Simulation summary

ScGeSe3 (R-3) by a calculation of effective masses (r2SCAN on HSE06+D3's structure, without spin-orbit coupling) -> electron mass in the lightest direction 0.64 mₑ, density-of-states mass of the electrons 4.16 mₑ, electrons' distance to the next band at their edge 0.85 eV, electrons' least distance to the next band, among the states near their edge 0.78 eV, distance from the electrons' edge to the other spin's 0.00 eV, mean hole mass 1.14 mₑ
CdInSbTe (R3m) by r2SCAN+rVV10 -> electron mass in the lightest direction 0.04 mₑ, electron mass in the heaviest direction 0.06 mₑ, density-of-states mass of the electrons 0.04 mₑ, electrons' distance to the next band at their edge 0.93 eV, electrons' least distance to the next band, among the states near their edge 0.86 eV, distance from the electrons' edge to the other spin's 0.00 eV